{"formula": "interstitial B at the coincidence interface of Pnma NiSi(010) with Ta-terminated WC-type TaN(0001)", "case": "1 solute per 1.42 nm², 5:19 surface unit cell match, twist angle 7.4°, TaN strain 3.5% and -3%", "xc": "RPBE", "remark": "not checked against measurements; an idealized interface, with no sites tried inside the TaN", "interstitial segregation energy from bulk NiSi at the lowest-energy segregation site (negative if exothermic) [eV]": -2.02}